{"formula": "orthorhombic CoNb", "sg": "Pnma", "case": "(010)-oriented surface, 7.9 Å thick layer", "xc": "r2SCAN+rVV10", "surface energy [J/m^2]": 3.0}
{"formula": "ScAgF4", "sg": "P21/c", "case": "(110) surface, 9.7 Å film", "xc": "DFT (PBEsol)", "surface energy [J/m^2]": 0.4}
{"formula": "orthorhombic InN2Sc", "sg": "Pmma", "case": "(010)-oriented surface, 8.1 Å thick layer", "xc": "DFT (PBEsol)", "surface energy [J/m^2]": 2.1}
{"formula": "CaHgBr2", "sg": "R-3m", "case": "(11-20) surface, 14.5 Å film", "xc": "PET-OMat-S (machine-learned potential)", "surface energy [J/m^2]": 0.2}
{"formula": "hexagonal Ag3Al", "sg": "P-6m2", "case": "(11-20)-oriented surface, 4.3 Å thick layer", "xc": "EAM (force field)", "surface energy [J/m^2]": 1.1}
{"formula": "monoclinic InPt2Y", "sg": "P2_1/m", "case": "(100)-oriented surface, 10.5 Å thick layer", "xc": "WC", "remark": "doubtful: it includes the strain energy of another functional's geometry", "surface energy [J/m^2]": 1.1}
{"formula": "tetragonal GeO4Ti", "sg": "I-4m2", "case": "(100)-oriented surface, 3.7 Å thick layer", "xc": "r2SCAN+SOC", "remark": "doubtful: it includes the strain energy of another functional's geometry", "surface energy [J/m^2]": 0.7}
{"formula": "trigonal Al2C2TaTi3", "sg": "P3m1", "case": "(11-20)-oriented surface, 4.6 Å thick layer", "xc": "optB88-vdW", "remark": "doubtful: it includes the strain energy of another functional's geometry", "surface energy [J/m^2]": 2.7}
{"formula": "rhombohedral As3GaIn4Sb2", "sg": "R3m", "case": "(11-20)-oriented surface, 6.6 Å thick layer", "xc": "DFT (LDA)", "remark": "doubtful: it includes the strain energy of another functional's geometry", "surface energy [J/m^2]": 0.6}
{"formula": "NaFeP", "sg": "P4/nmm", "case": "(101) surface, 9.8 Å film", "xc": "PET-OMat-S (machine-learned potential)", "surface energy [J/m^2]": 1.0}
{"formula": "tetragonal Mo4Si3V", "sg": "I4/mcm", "case": "(101)-oriented surface, 6.4 Å thick layer", "xc": "DFT (r2SCAN)", "surface energy [J/m^2]": 2.5}
{"formula": "tetragonal AsGaIn2P2", "sg": "I-4m2", "case": "(100)-oriented surface, 6.1 Å thick layer", "xc": "MACE-MPA-0 (machine-learned potential)", "surface energy [J/m^2]": 0.6}
{"formula": "Pt4Cu", "sg": "I4/m", "case": "(100) surface, 9.1 Å film", "xc": "DFT (LDA)", "remark": "doubtful: it includes the strain energy of another functional's geometry", "surface energy [J/m^2]": 3.1}
{"formula": "tetragonal C4MoNb2Ti", "sg": "I-4m2", "case": "(100)-oriented surface, 8.8 Å thick layer", "xc": "hybrid DFT (HSE06)", "remark": "doubtful: it includes the strain energy of another functional's geometry", "surface energy [J/m^2]": 1.5}
{"formula": "rhombohedral BeCd3S2Te2", "sg": "R3m", "case": "(11-20)-oriented surface, 6.3 Å thick layer", "xc": "hybrid DFT (HSE06)", "surface energy [J/m^2]": 0.3}
{"formula": "tetragonal Ba4BiOP", "sg": "I4mm", "case": "(100)-oriented surface, 7.7 Å thick layer", "xc": "HISS+SOC", "remark": "doubtful: it includes the strain energy of another functional's geometry", "surface energy [J/m^2]": 0.6}
{"formula": "tetragonal NbPd7", "sg": "I4/mmm", "case": "(100)-oriented surface, 5.9 Å thick layer", "xc": "DFT (r2SCAN)", "surface energy [J/m^2]": 2.0}
{"formula": "RbTlI2", "sg": "R3m", "case": "(11-20) surface, 14.7 Å film", "xc": "MACE-MPA-0 (machine-learned potential)", "surface energy [J/m^2]": 0.1}
{"formula": "rhombohedral AuBa2N", "sg": "R-3m", "case": "(11-20)-oriented surface, 18.0 Å thick layer", "xc": "HSE12s+SOC", "remark": "doubtful: it includes the strain energy of another functional's geometry", "surface energy [J/m^2]": 0.4}
{"formula": "Ti2PdCu2", "sg": "P4/nmm", "case": "(110) surface, 9.0 Å film", "xc": "DFT (PBEsol)", "surface energy [J/m^2]": 1.9}
{"formula": "hexagonal Al2NiPtTi2", "sg": "P-6m2", "case": "(11-20)-oriented surface, 8.7 Å thick layer", "xc": "SOGGA", "remark": "doubtful: it includes the strain energy of another functional's geometry", "surface energy [J/m^2]": 2.2}
{"formula": "rhombohedral vanadium aluminium carbide", "sg": "R3m", "case": "(11-20)-oriented surface, 7.2 Å thick layer", "xc": "PET-MAD-S 1.6 (machine-learned potential)", "surface energy [J/m^2]": 2.9}
{"formula": "cubic AsMnMo", "sg": "F-43m", "case": "(110)-oriented surface, 7.9 Å thick layer", "xc": "r2SCAN+rVV10", "remark": "doubtful: it includes the strain energy of another functional's geometry", "surface energy [J/m^2]": 2.6}
{"formula": "KNaSmTaO5", "sg": "P4/nmm", "case": "(100) surface, 5.7 Å film", "xc": "PET-OMat-S+D3(BJ) (machine-learned potential)", "surface energy [J/m^2]": 1.0}